First-principles data

sapphire (alumina), Zr–Cl complex (Zr_Al–Cl_O), charge +1, spin 1/2, about C1 symmetry, nucleus: Al with 6 O at 1.80 to 1.99 Å, 3.18 Å from the atom with the most spin by HSE06 (remark: the isotropic part lacks core polarization) → principal ²⁷Al hyperfine coupling of smallest magnitude 13.7 MHz, ²⁷Al principal hyperfine constant Aii (middle in magnitude) 14.7 MHz, principal ²⁷Al hyperfine coupling of largest magnitude 16.6 MHz
aluminum nitride, Y–Be complex (Y_Al–Be_Al), charge 0, spin 1/2, about C1 symmetry, nucleus: Al with 4 N at 1.85 to 1.92 Å, 1.92 Å from the atom with the most spin by HSE06 (remark: the isotropic part lacks core polarization) → principal ²⁷Al hyperfine coupling of smallest magnitude -22.2 MHz, ²⁷Al principal hyperfine constant Aii (middle in magnitude) -23.7 MHz, principal ²⁷Al hyperfine coupling of largest magnitude -24.2 MHz